In4CuAu2 (space group R-3m, no. 166) | HSE06 (remark: without LO-TO splitting) | top optical phonon: 207 cm-1